DFT results

Q: What does BEEF-vdW give for ZnAg11Nb4S16 (space group #121)?
A: The largest atomic spin magnetic moment is 0.302 Bohr magnetons.

Task: estimate the HISS result for the (1 0 0) surface plane of GdCuO3 (space group #62) (film thickness 9.4 Å).
Answer: largest atomic spin magnetic moment 6.939 Bohr magnetons

Q: What does r2SCAN+D3(BJ) give for a neutral Cu interstitial in AsNbO4 (space group #2) (36-atom supercell)?
A: The largest atomic spin magnetic moment is 0.181 Bohr magnetons.

Q: What does PBEsol+SOC give for Ba2UNiO6 (space group Fm-3m) (remark: doubtful)?
A: The largest atomic spin magnetic moment is 0.008 Bohr magnetons.

Q: What does HSE06 give for LiTiSi2O6 clinopyroxene (space group #15)?
A: The largest atomic spin magnetic moment is 0.764 Bohr magnetons.

Q: What does TASK give for a neutral P vacancy (site 8 of 8) in InGa3Al4P8 (space group #160) (48-atom supercell)?
A: The largest atomic spin magnetic moment is 0.125 Bohr magnetons.

Q: What does PBEsol give for a neutral N self-interstitial in KH2N (space group #18) (32-atom supercell) (remark: doubtful: the result may have an error that comes from the set-up or the analysis)?
A: The largest atomic spin magnetic moment is 0.162 Bohr magnetons.

Task: estimate the PBEsol result for LaPuBr6 (space group #147).
Answer: largest atomic spin magnetic moment 5.026 Bohr magnetons and energy relative to the composition-weighted average of PuBr3 and LaBr3 in their P63/m forms 10.68 meV atom⁻¹

Task: estimate the BEEF-vdW result for an isolated sheet of RuInI6 (space group #5) (layer count 2).
Answer: largest atomic spin magnetic moment 0.670 Bohr magnetons

Task: estimate the Hartree-Fock result for ilmenite-type NiTiO3 (remark: not the ground state).
Answer: largest atomic spin magnetic moment 1.897 Bohr magnetons
Experiment gives NiTiO3 (R-3) an ordered moment of 2.2 μB (trigonal, for Ni, 4.2 K).

Task: estimate the HSE06 result for a (100) thin film of RuIn3 (~10 Å thick, outermost In replaced by Tl).
Answer: largest atomic spin magnetic moment 1.283 Bohr magnetons

Task: estimate the PBEsol result for Br substituting for O (next to 2 Al and 1 V) in AlVO4 (space group #30) (1 of 16 replaced) (remark: doubtful: differences from other cells or methods may come from unequal k-meshes, smearings or other settings).
Answer: largest atomic spin magnetic moment 0.385 Bohr magnetons